Simulation summary

Task: estimate the PBEsol ΔSCF on r2SCAN geometries result for a pair made of H at an interstitial site and Sn substituting for Hf in monoclinic hafnium oxide in P21/c, No. 14 (charge +1, atom: O with 1 H at 0.98 Å, 1 Sn at 2.17 Å and 2 Hf at 2.20 to 2.27 Å, 1.0 Å from the defect) (remark: such values missed their lab check).
Answer: ΔE_B(O 1s) relative to the same site in the perfect lattice 2.42 eV and O 1s core-level binding energy shift relative to the average over O sites in the perfect crystal 2.18 eV

Task: estimate the r2SCAN ΔSCF result for N at an interstitial site in monoclinic zirconia in P21/c, No. 14 (charge -1, on the O site with 3 Zr at 2.05 to 2.16 Å, atom: O with 1 N at 1.49 Å and 3 Zr at 2.21 to 2.28 Å, 1.5 Å from the defect) (remark: such values missed their lab check).
Answer: ΔE_B(O 1s) relative to the same site in the perfect lattice 1.43 eV, O 1s core-level binding energy shift relative to the average over O sites in the perfect crystal 1.20 eV, initial-state component of the oxygen 1s XPS chemical shift, referenced to the same crystallographic site in the defect-free host 1.54 eV and ΔE_B(O 1s) due to final-state effects (vs. the same site in the pristine host) -0.11 eV

Task: estimate the PBEsol ΔSCF on HSE06 geometries result for an O atom (bonded to 2 Si at 1.61 to 1.68 Å with an angle of 150°; 2.5 Å from the defect's centre; 0.1 Å into the Si0.75Ge0.25 from the interface) at interstitial H (charge +1; 1.0 Å into the Si0.75Ge0.25 from the interface) in a stack of SiO2 on Si0.75Ge0.25(001) strained to Si (remark: atoms' shifts narrowly missed their lab check; one small model of the interface; the alloy is an ordered stand-in; includes this model's interface dipole).
Answer: O 1s CLS vs. mean BE inside defect-free a-SiO2 -0.41 eV, initial-state (IS) core-level shift ΔE_IS of O 1s, with the mean binding energy inside the defect-free amorphous SiO2 taken as zero 1.03 eV and core-hole screening part of the oxygen 1s XPS peak shift from the mean position inside the defect-free amorphous SiO2 layer -1.44 eV

Task: estimate the r2SCAN ΔSCF on r2SCAN+rVV10 geometries result for an O atom (bonded to C; one of 2 alike) of intact adsorbed CoCp(CO)2 on adsorbate-free Rh(111) (at a coverage of 1.01/nm²) (remark: not checked against measurements; at best metastable, as a reacted form is lower).
Answer: core-level O 1s binding-energy shift (relative to O bonded to C in gaseous CoCp(CO)2, after adding the adsorbate-free surface's work function) -2.76 eV, initial-state part of the O 1s shift (relative to O bonded to C in gaseous CoCp(CO)2, after adding the adsorbate-free surface's work function) 0.00 eV and final-state (screening) part of the O 1s shift (relative to O bonded to C in gaseous CoCp(CO)2, after adding the adsorbate-free surface's work function) -2.76 eV

Task: estimate the HSE06 ΔSCF on r2SCAN geometries result for a pair made of a Si-site vacancy and Sn substituting for Si in quartz (silica) in P3221, No. 154 (charge 0, atom: O with 1 Si at 1.58 Å and 1 Sn at 1.91 Å, 1.9 Å from the defect) (remark: such values missed their lab check).
Answer: change in oxygen 1s binding energy from its perfect-crystal value -1.09 eV

Q: What does HSE06 ΔSCF on r2SCAN geometries give for an O atom (neighbours Ga at 1.91 Å (which has 5 O), Zn at 2.01 Å (5 O), In at 2.08 Å (4 O); 2.61 Å from the defect) at an O vacancy (charge 0; the missing O was bonded to 2 In, 1 Ga and 1 Zn; nearest metals In at 1.8 Å, Zn at 1.9 Å, Ga at 2.2 Å, In at 2.7 Å and Zn at 3.2 Å) in InGaZnO4 with an amorphous structure (remark: not checked against measurements; a learned potential made the glass)?
A: The O 1s core-level binding energy shift relative to the O average in the defect-free film is -0.38 eV.

Q: What does HSE06 ΔSCF on r2SCAN geometries give for an O atom (neighbours Zn at 1.91 Å (which has 4 O), Zn at 1.97 Å (3 O), In at 2.18 Å (5 O), In at 2.48 Å (6 O); 3.02 Å from the defect) at interstitial H (charge -1; as H on metal; nearest metals Zn at 1.6 Å, Zn at 1.8 Å, In at 2.6 Å, In at 2.8 Å and Zn at 3.2 Å) in indium zinc oxide (amorphous, 1 In per 1 Zn) (remark: not checked against measurements; a learned potential made the glass; usually not the lowest form at this charge; includes a lasting rearrangement of the glass; without the cell's charged background, about 0.2 eV higher per unit of positive charge)?
A: The O 1s core-level binding energy shift relative to the O average in the defect-free film is 0.13 eV.

Task: estimate the r2SCAN ΔSCF result for an O atom (bonded to 1 Ti at 1.90 Å and 2 Hf at 1.98 to 2.38 Å; 3.0 Å from the defect's centre; 2.3 Å into the amorphous HfO2 from the electrode's outer plane) at interstitial Cl (2.3 Å into the amorphous HfO2 from the electrode's outer plane) in a stack of amorphous HfO2 film with TiN(001) top and bottom electrodes and 5.2 × 10¹⁴ cm⁻² of extra oxygen (remark: atoms' shifts narrowly missed their lab check; one small model of the interface; the stack has a lower, rebuilt form; includes a wider rearrangement of the stack).
Answer: O 1s binding energy shift with respect to the same atom without the defect -0.50 eV

Task: estimate the RPBE ΔSCF on r2SCAN+rVV10 geometries result for an O atom (bonded to O, and to Si of the surface; one of 2 alike) of intact adsorbed O2 on bare NiSi(010), in the setting Pnma, whose b is the shortest axis (coverage 0.89 per nm²) (remark: not checked against measurements; the thin slab distorts; the surface is metastable, as it has a lower form; at best metastable, as a reacted form is lower).
Answer: O 1s BE shift from O with 2 bonded H neighbors in H2O vapor (WF of the adsorbate-free surface added) -4.54 eV

Task: estimate the r2SCAN ΔSCF on r2SCAN+rVV10 geometries result for an O atom (bonded to H and C) of intact adsorbed HCOOH on adsorbate-free Ru(0001) (at a coverage of 0.99/nm²) (remark: not checked against measurements; at best metastable, as a reacted form is lower).
Answer: oxygen 1s binding energy plus the work function of the adsorbate-free surface, relative to the 1s binding energy of oxygen bonded to hydrogen and carbon in HCOOH vapor -2.45 eV, initial-state part of the O 1s shift (relative to O bonded to H and C in gaseous HCOOH, after adding the adsorbate-free surface's work function) 1.05 eV and final-state (screening) part of the O 1s shift (relative to O bonded to H and C in gaseous HCOOH, after adding the adsorbate-free surface's work function) -3.50 eV

Task: estimate the r2SCAN ΔSCF on r2SCAN+rVV10 geometries result for an O atom (in C2H4O2; bonded to H and C) of reacted acetic acid (inserted into a surface Si-Si bond) on 2×1-reconstructed Si(100) slab with both atoms of every dimer singly H-terminated (at a coverage of 0.85/nm²) (remark: not checked against measurements; other products may be lower).
Answer: O 1s BE shift (ref. O bound to H and C in AcOH gas) -2.53 eV, initial-state part of the O 1s shift (relative to O bonded to H and C in gaseous AcOH) -0.37 eV and final-state (screening) part of the O 1s shift (relative to O bonded to H and C in gaseous AcOH) -2.16 eV

Q: What does r2SCAN ΔSCF give for Sn on Hf's site in HfSiO4 in I41/amd (charge 0, atom: O with 1 Si at 1.63 Å, 1 Sn at 2.09 Å and 1 Hf at 2.26 Å, 2.1 Å from the defect) (remark: such values missed their lab check)?
A: The change in oxygen 1s binding energy from its perfect-crystal value is 0.14 eV, the initial-state contribution to the O 1s core-level shift relative to the perfect crystal is 0.23 eV and the screening contribution to the O 1s binding-energy shift with respect to the pristine crystal is -0.09 eV.